Simulation summary

Within DFT (r2SCAN), Mg3Ag4Sn(112) surface (#123) is found to have a surface energy σ of 0.8 J/m2.

Within r2SCAN+rVV10, the (111) surface of Zr4Zn2N (Fd-3m) is found to have a surface energy σ of 2.1 J/m2.